With DFT (r2SCAN), we obtain for tetragonal FeGeAs2 (I-42d) a density of 5.22 g/cm^3, a decomposition energy (negative if stable) of 139 meV per atom and a D(EF) of 0.06 per eV per atom.
With DFT (r2SCAN), we obtain for monoclinic Li4Sr3Si2N6 (C2/m) a cell volume per atom of 12 A^3/atom.
With DFT (r2SCAN), we obtain for monoclinic sodium chromium titanium oxide (Na3Cr3Ti2O10) (Cm) a rigidity modulus of 45 GPa and an elastic modulus (E) of 117 GPa.
With r²SCAN+U, we obtain for cubic potassium palladium chromium fluoride (KPdCrF6) (F-43m) a net magnetization of 0.6 Bohr magnetons per atom.